Task: estimate the HSEsol result for triclinic C$_{28}$H$_{24}$N$_2$O$_4$S$_4$ [P$\bar{1}$] (1 GPa).
Answer: mean electron mass 1.75 electron masses

Task: estimate the r2SCAN+D3(BJ) result for C6H4F4Cl2N2 [P-1] (remark: doubtful).
Answer: mean electron mass 4.92 electron masses

Task: estimate the MS2 result for trigonal Br1 In1 Se1 [P3m1] (remark: doubtful).
Answer: mean electron mass 0.22 electron masses

Q: What does r²SCAN give for K2NaGeOF5 [I4mm] (+0.75% biaxial strain in the (110) plane)?
A: The mean electron mass is 0.58 electron masses.